Calculations on orthorhombic PtGe2(010) grown on monoclinic MoO2(100), lattice match 2 with r2SCAN+rVV10 yield a work of separation (WoS) of 1.27 J/m², a shortest interatomic distance across the interface of 1.85 Å and a work function difference (film minus the substrate) of 0.478 eV.

Calculations on the a-ZrO2/Hf3Ir interface with r2SCAN with HSE06 band edges (remark: a learned potential made the glass; doubtful) yield a p-type Schottky barrier of 4.26 eV.